We ran r²SCAN on O interstitial near the o-Hf<sub>0.5</sub>Zr<sub>0.5</sub>O<sub>2</sub>(100)/a-SiO<sub>2</sub> interface (4.8 Å deep in the amorphous SiO<sub>2</sub> measured from interface #1, number of Si bonds 2 for charge 0 e and 2 for charge -2 e) (remark: one site in one model; a metastable level in HSE06; the defect moves or rebonds away from this site; its depth differs with its charge; the same calculation in HSE06 missed its lab check) and found that its CTL (0/-1) relative to the o-Hf<sub>0.5</sub>Zr<sub>0.5</sub>O<sub>2</sub> VBM is 2.30 eV and its CTL (-1/-2) relative to the o-Hf<sub>0.5</sub>Zr<sub>0.5</sub>O<sub>2</sub> VBM is 2.36 eV.